According to HISS, interstitial H near the interface of orthorhombic Hf0.5Zr0.5O2(100) on amorphous Al2O3 (0.1 Å into the amorphous Al2O3 from interface 1, bonded to 1 O at charge +1, bonded to 2 Al at charge -1) (remark: one site in one model; shallow levels aren't counted; its depth differs with its charge) has a stable charge with the Fermi level at the VBM of orthorhombic Hf0.5Zr0.5O2 of 1 e and a stable charge with the Fermi level at the CBM of orthorhombic Hf0.5Zr0.5O2 of -1 e.